| Formula | Symmetry | System | Method | Fe nearest-neighbour distance at the dislocation core (q = -1) [Å] | q_Löwdin(Fe) at the dislocation core, defect charge q = -1 [e] | Local magnetic moment of Fe at the dislocation core, charge state -1 (Hirshfeld partitioning) [μ_B] | Distance from the dislocation core center to the most stable site, q = -1 [Å] | Excess Voronoi volume, in the undecorated dislocation core, of the lowest-energy site for defect charge -1 [%] |
|---|---|---|---|---|---|---|---|---|
| GaAs | F-43m, No. 216 | Fe_Ga at the As core of the vacancy-type Frank partial, Burgers vector 1/3⟨111⟩, line along ⟨110⟩, fault plane (111), lowest core structure found, one defect per 16.0 Å of line | DFT-r2SCAN | 2.49 | 0.98 | 3.45 | 3.9 | 16.5 |